First-principles data

Formula; Space group; Method; Result
La2Zn3Ga4Sn; P-4m2; r²SCAN; "unscreened plasma energy of free electrons 3.11 eV; least unscreened plasma energy over polarisations 1.90 eV; lowest plasmon 13.02 eV; plasmonic quality −ε1/ε2 at 633 nm 0.11; sunlight absorbed by an opaque piece 36 %; daylight through a 10 nm film 17 %"
monoclinic Hf2NbN3; #12; r²SCAN; "unscreened plasma energy of free electrons 6.65 eV; least unscreened plasma energy over polarisations 5.53 eV; lowest plasmon 16.55 eV; plasmonic quality −ε1/ε2 at 633 nm 1.6; sunlight absorbed by an opaque piece 23 %; daylight through a 10 nm film 33 %"
triclinic Hg2HfCl5; #2; r²SCAN+rVV10; "unscreened plasma energy of free electrons 2.43 eV; least unscreened plasma energy over polarisations 0.15 eV; lowest plasmon 1.85 eV; interband onset 2.29 eV; width of clear window above plasmon 0.44 eV; sunlight absorbed by an opaque piece 73 %"
monoclinic TaNb2W2Mo4; #12; r²SCAN; "unscreened plasma energy of free electrons 7.09 eV; least unscreened plasma energy over polarisations 6.85 eV; lowest plasmon 14.78 eV; plasmonic quality −ε1/ε2 at 633 nm 0.15; sunlight absorbed by an opaque piece 34 %; daylight through a 10 nm film 17 %"
orthorhombic Ta2Nb3B6; #65; r²SCAN; "unscreened plasma energy of free electrons 5.11 eV; least unscreened plasma energy over polarisations 4.84 eV; lowest plasmon 22.91 eV; plasmonic quality −ε1/ε2 at 633 nm 0.02; sunlight absorbed by an opaque piece 41 %; daylight through a 10 nm film 24 %"
cubic Bi4Pd6O19; #197; r²SCAN; "unscreened plasma energy of free electrons 1.12 eV; lowest plasmon 9.68 eV; sunlight absorbed by an opaque piece 67 %; daylight through a 10 nm film 43 %; mean interband ε2 from 800 to 2500 nm 4.5"
Ca2IrSb2; C2/m; r²SCAN+rVV10; "unscreened plasma energy of free electrons 2.96 eV; least unscreened plasma energy over polarisations 1.94 eV; lowest plasmon 14.20 eV; sunlight absorbed by an opaque piece 55 %; daylight through a 10 nm film 36 %; width of hyperbolic range 0.00 eV"
tetragonal Ta4GeP; #124; r²SCAN; "unscreened plasma energy of free electrons 3.36 eV; least unscreened plasma energy over polarisations 3.20 eV; lowest plasmon 21.17 eV; sunlight absorbed by an opaque piece 43 %; daylight through a 10 nm film 21 %; width of hyperbolic range 0.00 eV"
tetragonal Pd6AuGe; #123; r²SCAN; "unscreened plasma energy of free electrons 4.66 eV; least unscreened plasma energy over polarisations 4.51 eV; plasmonic quality −ε1/ε2 at 633 nm 0.36; sunlight absorbed by an opaque piece 34 %; daylight through a 10 nm film 25 %; width of hyperbolic range 0.00 eV"
Mn2Ni3Ge; R-3m; r²SCAN; "unscreened plasma energy of free electrons 2.88 eV; least unscreened plasma energy over polarisations 2.53 eV; lowest plasmon 18.39 eV; plasmonic quality −ε1/ε2 at 633 nm 0.12; sunlight absorbed by an opaque piece 40 %; daylight through a 10 nm film 22 %"
tetragonal Ag2SnSbSe4; #139; r²SCAN+rVV10; "unscreened plasma energy of free electrons 3.90 eV; least unscreened plasma energy over polarisations 3.78 eV; lowest plasmon 16.21 eV; plasmonic quality −ε1/ε2 at 633 nm 0.26; sunlight absorbed by an opaque piece 40 %; daylight through a 10 nm film 26 %"
orthorhombic Ca2GaBi2; #36; r²SCAN+rVV10; "unscreened plasma energy of free electrons 2.97 eV; least unscreened plasma energy over polarisations 0.50 eV; lowest plasmon 12.37 eV; interband onset 0.45 eV; sunlight absorbed by an opaque piece 52 %; daylight through a 10 nm film 23 %"
hexagonal Sc3RuIn3Ge2; #189; r²SCAN; "unscreened plasma energy of free electrons 2.27 eV; least unscreened plasma energy over polarisations 2.10 eV; lowest plasmon 14.16 eV; sunlight absorbed by an opaque piece 50 %; daylight through a 10 nm film 19 %; width of hyperbolic range 0.00 eV"
cubic V6AuAs; #200; r²SCAN; "unscreened plasma energy of free electrons 1.44 eV; lowest plasmon 17.75 eV; sunlight absorbed by an opaque piece 39 %; daylight through a 10 nm film 14 %; mean interband ε2 from 800 to 2500 nm 48"
CaY2Ir2; P4/mbm; r²SCAN; "unscreened plasma energy of free electrons 3.09 eV; least unscreened plasma energy over polarisations 2.47 eV; lowest plasmon 9.64 eV; plasmonic quality −ε1/ε2 at 633 nm 0.11; sunlight absorbed by an opaque piece 43 %; daylight through a 10 nm film 28 %"
tetragonal Zr3Pd2Zn; #123; r²SCAN; "unscreened plasma energy of free electrons 4.28 eV; least unscreened plasma energy over polarisations 3.76 eV; lowest plasmon 12.65 eV; plasmonic quality −ε1/ε2 at 633 nm 0.47; sunlight absorbed by an opaque piece 37 %; daylight through a 10 nm film 33 %"
orthorhombic SrRh2Zn5; #71; r²SCAN; "unscreened plasma energy of free electrons 4.80 eV; least unscreened plasma energy over polarisations 4.35 eV; lowest plasmon 11.17 eV; plasmonic quality −ε1/ε2 at 633 nm 0.86; sunlight absorbed by an opaque piece 34 %; daylight through a 10 nm film 35 %"
hexagonal Ti3NiRhIrGa3; #174; r²SCAN; "unscreened plasma energy of free electrons 1.47 eV; least unscreened plasma energy over polarisations 0.89 eV; lowest plasmon 14.05 eV; sunlight absorbed by an opaque piece 43 %; daylight through a 10 nm film 16 %; width of hyperbolic range 0.00 eV"
orthorhombic Ta3NiC; #63; r²SCAN; "unscreened plasma energy of free electrons 3.53 eV; least unscreened plasma energy over polarisations 2.65 eV; lowest plasmon 20.77 eV; sunlight absorbed by an opaque piece 44 %; daylight through a 10 nm film 24 %; width of hyperbolic range 0.00 eV"
tetragonal Sc5Ir4Cu; #123; r²SCAN; "unscreened plasma energy of free electrons 4.32 eV; least unscreened plasma energy over polarisations 4.26 eV; lowest plasmon 12.67 eV; plasmonic quality −ε1/ε2 at 633 nm 0.78; sunlight absorbed by an opaque piece 39 %; daylight through a 10 nm film 42 %"
tetragonal Fe2Rh5Pd; #139; r²SCAN; "unscreened plasma energy of free electrons 5.62 eV; least unscreened plasma energy over polarisations 5.44 eV; lowest plasmon 8.59 eV; plasmonic quality −ε1/ε2 at 633 nm 0.50; sunlight absorbed by an opaque piece 26 %; daylight through a 10 nm film 10 %"
tetragonal FeCoZnGe; #119; r²SCAN; "unscreened plasma energy of free electrons 2.75 eV; lowest plasmon 18.90 eV; sunlight absorbed by an opaque piece 46 %; daylight through a 10 nm film 24 %; width of hyperbolic range 0.00 eV; mean interband ε2 from 800 to 2500 nm 30"
monoclinic CeRuIn; #12; r²SCAN; "unscreened plasma energy of free electrons 2.29 eV; least unscreened plasma energy over polarisations 1.70 eV; lowest plasmon 11.92 eV; sunlight absorbed by an opaque piece 49 %; daylight through a 10 nm film 25 %; width of hyperbolic range 0.00 eV"
rhombohedral MgPd3Al3; #166; r²SCAN; "unscreened plasma energy of free electrons 7.31 eV; least unscreened plasma energy over polarisations 7.22 eV; lowest plasmon 16.09 eV; plasmonic quality −ε1/ε2 at 633 nm 2.7; sunlight absorbed by an opaque piece 26 %; daylight through a 10 nm film 61 %"
monoclinic LaGa2Al; #12; r²SCAN; "unscreened plasma energy of free electrons 2.67 eV; least unscreened plasma energy over polarisations 2.24 eV; lowest plasmon 13.58 eV; sunlight absorbed by an opaque piece 43 %; daylight through a 10 nm film 18 %; width of hyperbolic range 0.00 eV"
Rh4IrPd; P4/mmm; r²SCAN; "unscreened plasma energy of free electrons 7.79 eV; least unscreened plasma energy over polarisations 7.18 eV; lowest plasmon 8.80 eV; plasmonic quality −ε1/ε2 at 633 nm 1.2; sunlight absorbed by an opaque piece 17 %; daylight through a 10 nm film 11 %"
tetragonal ordered ZnIn0.5Ga4.5; #141; r²SCAN; "unscreened plasma energy of free electrons 5.71 eV; least unscreened plasma energy over polarisations 5.50 eV; lowest plasmon 13.19 eV; plasmonic quality −ε1/ε2 at 633 nm 1.5; sunlight absorbed by an opaque piece 14 %; daylight through a 10 nm film 9 %"
hexagonal U3ScSb5; #193; r²SCAN+rVV10; "unscreened plasma energy of free electrons 2.60 eV; least unscreened plasma energy over polarisations 1.58 eV; lowest plasmon 15.97 eV; sunlight absorbed by an opaque piece 48 %; daylight through a 10 nm film 21 %; width of hyperbolic range 0.00 eV"
hexagonal LaAgCd; #187; r²SCAN; "unscreened plasma energy of free electrons 3.96 eV; least unscreened plasma energy over polarisations 3.56 eV; lowest plasmon 3.83 eV; width of clear window above plasmon 0.00 eV; plasmonic quality −ε1/ε2 at 633 nm 1.0; sunlight absorbed by an opaque piece 34 %"
orthorhombic Ho2NiGe6; #38; r²SCAN; "unscreened plasma energy of free electrons 4.14 eV; least unscreened plasma energy over polarisations 2.38 eV; lowest plasmon 16.40 eV; plasmonic quality −ε1/ε2 at 633 nm 0.02; sunlight absorbed by an opaque piece 40 %; daylight through a 10 nm film 21 %"
monoclinic La8RhIn2; #12; r²SCAN; "unscreened plasma energy of free electrons 2.32 eV; least unscreened plasma energy over polarisations 1.83 eV; lowest plasmon 11.12 eV; plasmonic quality −ε1/ε2 at 633 nm 0.21; sunlight absorbed by an opaque piece 38 %; daylight through a 10 nm film 20 %"
orthorhombic Cu2Au2Ga; #36; r²SCAN; "unscreened plasma energy of free electrons 6.05 eV; least unscreened plasma energy over polarisations 4.83 eV; plasmonic quality −ε1/ε2 at 633 nm 0.63; sunlight absorbed by an opaque piece 28 %; daylight through a 10 nm film 24 %; width of hyperbolic range 0.00 eV"